Calculated properties

cubic Al in Fm-3m, cubic, substitutional Mn-Ti pair (both on Al sites), 108-site supercell, 2.89 Å apart, on lattice sites 2.82 Å apart, sharing 4 host neighbours, antiparallel moments
functional: r2SCAN meta-GGA
shortest Ti-Al interatomic distance: 2.78 Å
displacement of Ti from the ideal lattice site: 0.02 Å